DFT results

Formula & Symmetry & System & Functional & Result \\
\hline
hexagonal HfPdZn$_4$ & P6/mmm & Li substituting for Zn, substitution level 1/24 & r2SCAN & density of states within about 0.4 eV of the Fermi level 0.317 states/eV per atom \\
BeTlBr3 & C2/m & - & PET-MAD-S 1.6 (machine-learned potential) & shear modulus (Hill average) 6.37 GPa; Young's modulus (Hill average) 16.24 GPa; Poisson's ratio (Hill average) 0.275; longitudinal speed of sound in a polycrystal 2.017 km/s; transverse speed of sound in a polycrystal 1.124 km/s; elastic Debye temperature 120.1 K \\
cubic B$_2$Cu$_5$Pd$_5$ & F-43m & Ga substituting for B, substitution level 1/4 & rMS-RPBEl & density of states within about 0.4 eV of the Fermi level 0.315 states/eV per atom \\
rhombohedral BeK$_4$P$_2$(11-20) & R-3m & thickness t = 8.3 Å & r2SCAN+D3(BJ)-ATM & surface energy 0.45 J/m2 \\